First-principles data

Q: What does harmonic transition-state theory on RPBE//rev-vdW-DF2 give for the reaction CO2* → CO* + O* on Ru(10-15)?
A: The log10(kf/s⁻¹) at 200 °C is 7.5, the log10(kf/s⁻¹) at 300 °C is 8.5, the log10(kf/s⁻¹) at 400 °C is 9.2, the log₁₀(k_−1/s⁻¹), reverse step, per site with θ = 1 for each reacting adsorbate, T = 300 °C is -0.5 and the reactive sticking coefficient at 300 °C (log10) is -6.3.

Q: What does r²SCAN+rVV10 give for the reaction In(dmae)3* + 3 H* (on O) → In vacancy holding 3 H + In(dmae)3(g) (dmae = 2-dimethylaminoethoxide) at a top In atom (originally bonded to 5 O) on clean bixbyite In2O3(111) (1.78 nm² supercell) (remark: not checked against measurements; a state may be metastable; crowded by its periodic images; the last uptake includes an O atom's return to its site)?
A: The energy to desorb the etch product is 4.04 eV.

Task: estimate the r²SCAN+rVV10//rev-vdW-DF2 result for the surface reaction SiCl3F* → SiCl2F* + Cl* on the Si-terminated MnP-type RhSi(011) surface (axes b < a < c) (remark: not checked against measurements).
Answer: reaction energy relative to isolated adsorbed species, without coadsorbate interactions -1.38 eV

Task: estimate the rev-vdW-DF2 result for Al(iPr-amd)(CH3)2* on the mixed Al/Co termination of CoAl(110) (iPr-amd: N,N'-diisopropylacetamidinate) (remark: this method missed its lab check).
Answer: adsorption energy E_ads (negative = bound) -1.36 eV and formation energy ΔEf with respect to solid aluminum and gaseous CH4, NH3 and H2 5.31 eV

Q: What does HSE06 on r²SCAN geometries give for the perfect basal screw dislocation in AlN (P63mc) (Burgers vector 1/3⟨11-20⟩, line along ⟨11-20⟩, core structure: glide set, reconstructed with a double period, dipole array with cores 15 Å apart) (remark: this method missed its lab check)?
A: The HOMO position above bulk Ev, bulk bandgap 5.59 eV is 2.04 eV and the lowest unoccupied level relative to the bulk VBM (bulk band gap 5.59 eV) is 5.14 eV.

Task: estimate the r²SCAN with semicore states result for an O atom (bonded to 2 Ga and 1 Zn at 1.82 to 2.01 Å) in non-crystalline In–Ga–Zn oxide with [In]:[Ga]:[Zn] = 1:2:1 (quenched structure 1, no defects) (remark: such values missed their lab check; a learned potential made the glass).
Answer: ¹⁷O NMR quadrupolar coupling parameter C_Q 4.91 MHz

Q: What does transition-state theory on r²SCAN+rVV10 give for the reaction [C4H7O2]* + HfCp(NMe2)3 → NMe2* + [C4H7O2]Hf(C5H5)(NMe2)2 (HfCp(NMe2)3 = (cyclopentadienyl)tris(dimethylamido)hafnium) at a full inhibitor layer of butanoic acid (bound by nPrCOOH + OH* → C4H7O2* + H2O; 3.4 per nm²), less one molecule per cell, on amorphous SiO2 with 4.1 OH per nm² (1.45 nm² cell, gas at 10 Pa) (remark: not checked against measurements; a higher saddle may lie on the way; an unconfirmed saddle; one patch of a glass that a learned potential made; the slab has a lower form; with estimated vibrations)?
A: The log10 of the pre-exponential factor for the reaction from the adsorbed state in s⁻¹ at 250 °C is 10.2 and the log10[k(250 °C)/s⁻¹] for the adsorbed precursor state reacting is -7.1.

Task: estimate the r²SCAN on HSE06 geometries result for a missing oxygen atom in hafnon (HfSiO4) (charge +1, spin 1/2, about Cs symmetry, nucleus: O with 1 Si at 1.61 Å and 2 Hf at 2.13 to 2.29 Å, 1.61 Å from the atom with the most spin, mean of 2 alike) (remark: this charge is never the stable one).
Answer: ¹⁷O quadrupole coupling constant -2.94 MHz and spin-up minus spin-down electron count in the atom's Voronoi cell 0.054 electrons

Task: estimate the r²SCAN result for a Zn atom (bonded to 4 O; 3.39 Å from the defect) at an O vacancy holding one H (charge -1; as H on metal; the missing O was bonded to 3 In and 1 Zn; nearest metals Zn at 1.5 Å, Zn at 1.7 Å, Zn at 1.8 Å, Zn at 2.4 Å and Zn at 3.2 Å) in am-InGaZnO4 (remark: not checked against measurements; a learned potential made the glass; metals trap two of the electrons, and in HSE06 such forms are almost never as stable as charge +1; includes a lasting rearrangement of the glass; without the cell's charged background, about 0.2 eV higher per unit of positive charge; with the core hole its sign may differ).
Answer: Zn 1s binding energy shift without final-state effects, relative to the Zn average in the defect-free film -0.02 eV and Zn 1s BE shift (initial state only, same atom, defective minus pristine) 0.03 eV

Q: What does r²SCAN+rVV10 give for a C atom (in C2H6B; bonded to 3 H and B; one of 2 alike) of reacted BMe3 (split into C2H6B (on Si) and CH3 (on Si)) on bare Si(100) slab with p(2×2) dimer buckling (areal coverage of 0.85 per square nanometer) (remark: other products may be lower)?
A: The shortest C-H bond distance is 1.09 Å, the largest bond length d(C–H) is 1.10 Å, the interatomic distance between bonded C and B atoms is 1.56 Å and the vertical position with respect to the top non-H surface atom prior to adsorption is 2.4 Å.

Q: What does r²SCAN-D4//ωB97X-D3(BJ) give for the gas-phase dissociative ionization e⁻ + BeMe2 → BeMe + CH3⁺ + 2 e⁻ (remark: not checked against measurements)?
A: The thermodynamic energy threshold E_thr at 0 K is 13.83 eV.

Q: What does RPBE//rev-vdW-DF2 give for the reaction Al(CH3)2F* → Al(CH3)F* + CH3* on Mo(321) (remark: the top lies below the separated reactants or products)?
A: The energy barrier for the surface reaction from the adsorbed initial state is -0.02 eV and the transition-state energy referenced to the vapor-phase reactant is -1.31 eV.

Q: What does rev-vdW-DF2 give for solid Ga2(mmp)2Cl4 (molecular crystal, space group P21/c, 2 formula units per primitive cell)?
A: The mass density is 1.797 g cm⁻³, the unique-axis lattice constant is 13.757 Å and the lowest optical phonon frequency at Γ is 32 1/cm.

Q: What does RPBE give for an undercoordinated Si atom (two bonds to O, one to Si, one dangling) near the boundary between SiO2 and the (110) surface of Si0.75Ge0.25 strained to a Si substrate (1.4 Å into the amorphous SiO2 from interface 1, total charge 0, reaction: Si• + NH3 → Si-NH2 + H) (remark: one path at one site in one model; the released atom ends up bonded, not free; an end point may not be fully relaxed; more than one step, with one saddle converged; not checked against measurements)?
A: The energy of the transition state with respect to the neutral dangling bond plus free NH3 is 1.22 eV.

Q: What does scalar-relativistic ωB97M-V give for a neutral Ru atom interacting with a neutral Xe atom in vacuum (lowest electronic state found, relative to the separated-atom limit) (remark: not checked against measurements)?
A: The pair potential V(r) at r = 2.4 Å is 0.457 eV, the pair potential V(r) at r = 2.6 Å is 0.268 eV, the pair potential V(r) at r = 2.8 Å is 0.149 eV, the pair potential V(r) at r = 3 Å is 0.026 eV and the pair potential V(r) at r = 3.25 Å is -0.031 eV.

Q: What does RPBE//r²SCAN+rVV10 give for the reaction Al* + F* + Hdmae(g) → Al(dmae)* + HF(g) (dmae = 2-dimethylaminoethoxide) at a top Al atom (originally bonded to 3 O and 3 F) on fluorinated α-phase Al2O3(0001) with 15.3 F per square nanometre (1.37 nm² supercell) (remark: not checked against measurements)?
A: The ligand uptake energy (negative = exothermic) is 0.90 eV.